Calculated properties

According to DFT (PBEsol), orthorhombic Pd8AgZn2 in Immm has a formation enthalpy of -0.17 eV per atom.
At the HSE06+D3(BJ) level, NbMo2S2Se4 in Cm (remark: doubtful: it includes the strain energy of another functional's geometry) shows a formation enthalpy of -0.90 eV per atom.
According to DFT (r2SCAN), HfZrSi4 in P-1 has a formation enthalpy of -0.61 eV per atom.
At the DFT (r2SCAN) level, trigonal Fr2KI3 in P-3m1 shows a formation enthalpy of -1.82 eV per atom.
At the RPA@r²SCAN level, monoclinic V5SeS3 in Cm shows a formation enthalpy of -0.98 eV per atom.
According to r²SCAN-L, SrNi2P2 in I4/mmm (remark: doubtful: it includes the strain energy of another functional's geometry) has a formation enthalpy of -0.82 eV per atom.
At the PET-MAD-S 1.6 (machine-learned potential) level, PbGeSn4S4TeSe in Cm shows a formation enthalpy of -0.38 eV per atom.
At the MACE-MPA-0+D3(BJ) (machine-learned potential) level, cubic Bi12SnO20 in I23 shows a formation enthalpy of -1.48 eV per atom.
At the PET-OMat-S+D3(BJ) (machine-learned potential) level, a two-dimensional (2D) nanosheet of monoclinic TiSn3S3Se5 in Pm (1L) shows a formation enthalpy of -0.51 eV per atom.
At the r²SCAN+D3(BJ) level, CsCl-type CsH in Pm-3m (remark: doubtful: it includes the strain energy of another functional's geometry) shows a formation enthalpy of -0.29 eV per atom. Measurements on CsH (Fm-3m) find a formation enthalpy of -56.5 kJ/mol (298 K).
At the SevenNet-0 (machine-learned potential) level, monoclinic YSc2In3N6 in Cm shows a formation enthalpy of -0.81 eV per atom.
According to DFT (PBEsol), rhombohedral Ru2Co5 in R-3m has a formation enthalpy of 0.14 eV per atom.
According to RPA@r²SCAN, orthorhombic SiGe3C4 in Amm2 has a formation enthalpy of 0.23 eV per atom.
According to DFT (PBEsol), Cs2SnCl6 in P-3m1 has a formation enthalpy of -1.59 eV per atom.
According to rVV10, a sheet of In3Ga3SSe5 in Cm (1 layer) has a formation enthalpy of -0.46 eV per atom.
According to r²SCAN+D3(BJ), In2Ga4Te3Se3 in Cm has a formation enthalpy of -0.51 eV per atom.
At the hybrid DFT (HSE06) level, tetragonal Ca4La2As3O2 in I4/mmm (remark: doubtful: it includes the strain energy of another functional's geometry) shows a formation enthalpy of -2.03 eV per atom.
According to DFT-LDA, monoclinic BaCa4Te5 in C2/m (remark: doubtful: it includes the strain energy of another functional's geometry) has a formation enthalpy of -1.67 eV per atom.
According to hybrid DFT (HSE06), tetragonal RbNaMg2P2 in P4mm has a formation enthalpy of -0.68 eV per atom.
At the DFT-LDA level, Nb3MoN4 in P-6m2 shows a formation enthalpy of -1.31 eV per atom.
At the rMS-RPBEl level, Zr4N5 in C2/m (remark: doubtful: it includes the strain energy of another functional's geometry) shows a formation enthalpy of -1.51 eV per atom.
According to r²SCAN+rVV10, orthorhombic Ba4MnCuSi6 in Fmm2 (remark: not the ground state) has a formation enthalpy of -0.47 eV per atom.
At the DFT (r2SCAN) level, monoclinic Fe2Pt2Pd5 in C2/m (remark: doubtful: it includes the strain energy of another functional's geometry) shows a formation enthalpy of -0.17 eV per atom.
At the PBEsol+D3(BJ) level, rhombohedral In4Al2P3SbAs2 in R3 (remark: doubtful: it includes the strain energy of another functional's geometry) shows a formation enthalpy of -0.15 eV per atom.
According to hybrid DFT (HSE06), orthorhombic Y4AlZn5 in Amm2 (remark: doubtful: it includes the strain energy of another functional's geometry) has a formation enthalpy of -0.41 eV per atom.
According to rev-vdW-DF2, a two-dimensional (2D) nanosheet of monoclinic Zr2TaTe6 in C2/m (1L) has a formation enthalpy of -0.58 eV per atom.
According to DFT (r2SCAN), La6P5S in C2/m has a formation enthalpy of -1.98 eV per atom.
At the PET-MAD-S 1.6 (machine-learned potential) level, monoclinic Y5TiN6 in C2/m shows a formation enthalpy of -1.93 eV per atom.
According to DFT (r2SCAN), rhombohedral InGa4N2As3 in R3m has a formation enthalpy of -0.08 eV per atom.
According to DFT-LDA, a two-dimensional (2D) nanosheet of monoclinic Ag2CdP2S6 in C2/c (1L) (remark: doubtful: it includes the strain energy of another functional's geometry) has a formation enthalpy of -0.32 eV per atom.
According to DFT (PBEsol), trigonal MgCdZnSe3 in P3m1 has a formation enthalpy of -0.80 eV per atom.
At the r²SCAN+D3(BJ) level, monoclinic Zr3S2Se3Te in Cm shows a formation enthalpy of -1.58 eV per atom.